pristine rhodium (111) substrate, surface Rh atom (bonded to 9 Rh, and to Mg of the adsorbate; level with the adsorbate-free surface's top heavy atom; one of 3 alike) beside reacted MgCp2 (split into C5H5Mg (on Rh) and C5H5 (on Rh)), coverage = 1.01/nm2; r2SCAN on r2SCAN+rVV10 geometries (remark: other products may be lower); Bader effective charge of rhodium in the ground state -0.32 e; Bader atomic charge q(Rh) in the core-hole final state, hole charge counted -0.39 e